DFT results

We ran DFT-PBEsol on Fe substituting for Cu in Hf4PdCu (Cmmm) (1 in 6) and found that its substitution energy is 0.26 eV.
We ran DFT-r2SCAN on Hf substituting for Nb in Ta4NbW5 (P4/mmm) (1 in 4) and found that its lattice constant a is 3.230 Å, its lattice constant c is 16.16 Å, its mean distance from the doped site to its 8 nearest neighbours is 2.828 Å and its change in volume per atom is 0.397 %.
We ran DFT-HSE06 on a neutral Ga vacancy defect in Ga₂SSe₂ (Imm2) (supercell of 45 atoms) (remark: doubtful) and found that its computed widest gap near the Fermi level is 1.073 eV.
When Zn substituting for Ga in AgGa2AsSe2 (I-4m2) (1 in 10) is calculated with DFT (LDA) (remark: doubtful: it includes the strain energy of another functional's geometry), the substitution energy is 0.35 eV.
We ran DFT-PBEsol on RbAuO (I4/mmm) and found that its elastic constant C44 is 7.25 GPa, its Poisson's ratio (Hill average) is 0.313, its longitudinal speed of sound in a polycrystal is 2.569 km/s, its transverse speed of sound in a polycrystal is 1.340 km/s and its elastic Debye temperature is 155.8 K.
When Ag2CdGeTeS3 (P1) is calculated with DFT-PBEsol, the hole mass (harmonic mean over directions) is 0.329 m_e and the energy of mixing from Ag2CdGeTe4 and Ag2CdGeS4 in the I-4 structure is 19.12 meV/atom.
We ran DFT-PBEsol on a (110) film of IrPtGe4 (about 8 Å thick, with Co for the outermost Ir) and found that its density of states within about 0.2 eV of the Fermi level is 0.566 states/eV per atom.
We ran DFT-HSE06 on a neutral Te vacancy defect in BeZnSeTe (Pmm2) (supercell of 32 atoms) and found that its computed widest gap near the Fermi level is 2.388 eV and its computed gap between filled and empty levels is 2.388 eV.
When Au on the Bi site (5-fold site) in BaAg₂Bi₂ (Cmme) (1/12 substitution) is calculated with mBEEF (remark: doubtful), the density of states within about 0.4 eV of the Fermi level is 0.270 states/eV per atom.
When Sc₂Pd₂Pb (P4/mbm) is calculated with DFT-r2SCAN, the lattice constant a is 7.657 Å and the lattice constant c is 3.320 Å.
We ran DFT-PBEsol on SrCuGe (P6̄m2) and found that its volume is 22.7 Å³ per atom.
We ran rSCAN on a neutral Te self-interstitial in Pb₂SnSeTe₂ (P3m1) (24-atom simulation cell, with respect to the elemental phases) (remark: doubtful: it includes the strain energy of another functional's geometry) and found that its formation energy is 2.59 eV.
We ran rev-vdW-DF2 on a freestanding sheet of hafnium tungstate (P3̄m1) (layer count 1) and found that its electron affinity is 5.30 eV.
When an In₂PSb(110) slab (I4̄2d) (thickness t = 6.6 Å) is calculated with HISS, the computed smallest direct gap is 1.308 eV.
We ran DFT-PBEsol on the (100) surface of AgSbSe3 (C2/m) (13.6 Å film) and found that its work function is 5.21 eV.
When ZrRhAs (Pnma) is calculated with v2-sregTM (remark: doubtful: the average over energy may be far from the value at the Fermi level itself, and can even change the other way), the density of states within about 0.4 eV of the Fermi level is 0.299 states/eV per atom.
When a neutral La vacancy (next to 3 As, 3 Ge and 8 La) in La10Ge3As3 (P31m) (48-atom cell) is calculated with DFT-HSE06, the density of states within about 0.4 eV of the Fermi level is 0.738 states/eV per atom.
We ran optB88-vdW on a (110) film of Pt4Pd5Zn4 (about 14 Å thick (on the ordered crystal's own axes), with Au for the outermost Pt) and found that its density of states within about 0.2 eV of the Fermi level is 0.477 states/eV per atom.
When Ca₃Mg₃In₂Ga (P6̄2m) is calculated with DFT-r2SCAN, the lattice constant a is 7.989 Å, the lattice constant c is 4.284 Å, the density is 3.454 g/cm³, the mean distance to the nearest neighbour is 3.042 Å and the shortest distance between two atoms is 2.860 Å.
We ran SevenNet-l3i5 (machine-learned potential) on HfZrNi₂GaSb (Fdd2) and found that its bulk modulus is 130 GPa.
We ran r2SCAN+D3(BJ)-ATM+SOC on Ag on the Au site in Hf₂AuN (P6₃/mmc) (1/8 substitution) (remark: doubtful: it includes the strain energy of another functional's geometry) and found that its substitution energy is 1.06 eV.
We ran DFT (LDA) on In on the Cd site (next to 3 S and 1 Te) in MgCd₂STe₂ (P3m1) (1/8 substitution) (remark: doubtful) and found that its net spin moment of the cell is 0.000 μB and its largest spin moment on one atom is 0.000 μB.
When Ir₇NiSn₃Ge (Cm) is calculated with DFT-PBEsol, the volume is 15.3 Å³ per atom.
We ran r2SCAN+rVV10 on a Ni₃ZnAl₂(110) slab (P4/mmm) (thickness t = 4.1 Å) and found that its surface energy is 2.03 J/m².
When a freestanding sheet of HfVS₂Se₂ (C2/m) (layer count 1) is calculated with MVS, the density of states within about 0.2 eV of the Fermi level is 0.429 states/eV per atom, the spin polarisation near the Fermi level is 88.50 % and the largest spin moment on one atom is 1.304 μB.
When ErNi3Si2 (P6/mmm) is calculated with DFT-r2SCAN, the volume is 13.6 Å³ per atom.
When Mo substituting for Ag in AgAlTe2 (I-42d) (1 in 8) is calculated with DFT-r2SCAN, the lattice constant a is 6.391 Å, the lattice constant c is 12.10 Å, the mean distance from the doped site to its 4 nearest neighbours is 2.838 Å and the change in volume per atom is 0.458 %.
When MoW₅Si₂ (P4̄m2) is calculated with DFT-HSE06, the formation energy is -0.10 eV per atom.
We ran DFT (LDA) on N substituting for O in ReOCl4 (I4) (1 in 5) (remark: doubtful: the moment doesn't fit the electron count, so bands are partly filled on this k-mesh) and found that its computed widest gap near the Fermi level is 0.745 eV and its computed gap between filled and empty levels is 0.000 eV.
We ran r2SCAN+SOC on a SrRu₂Ge₂(010) slab (Fddd) (thickness t = 7.8 Å) and found that its work function is 4.11 eV.
We ran DFT-HSE06 on a FeIrCo₄(110) slab (Pmmm) (thickness t = 4.1 Å) (remark: not the ground state) and found that its net magnetic moment is 1.91 μB per atom.
We ran DFT-r2SCAN on a ScPd₇Ge₂(100) slab (I4/mmm) (thickness t = 4.0 Å) and found that its mean distance to the nearest neighbour is 2.505 Å, its distance between the film's outermost nuclei is 2.187 Å and its shortest distance between two atoms is 2.463 Å.